DD-PBE0 run on one N atom replacing one O atom in a-InGaZnO4, fourfold O site in the pristine host, with Ga at 1.91 Å and In at 2.14, 2.26 and 2.33 Å (remark: a learned potential made the glass; not checked against measurements, and a related check on crystals missed; a single hole may be bound too weakly; one site in one model) finished: (+/0) donor level below the conduction band = 1.82 eV, (0/−) acceptor level below the conduction band = 1.32 eV, (+/0) donor level above the valence band = 1.61 eV, (0/−) acceptor level above the valence band = 2.11 eV